First-principles data

We ran HSEsol on the (100) K<sub>3</sub>F<sub>2</sub>Br surface (Immm) (10.7 Å thick film) and found that its computed lowest direct bandgap is 4.614 eV.
We ran GGA-PBEsol on the (11-20) In<sub>5</sub>N<sub>2</sub>As<sub>2</sub>Sb surface (R3m) (8.0 Å thick film) and found that its computed lowest direct bandgap is 0.232 eV.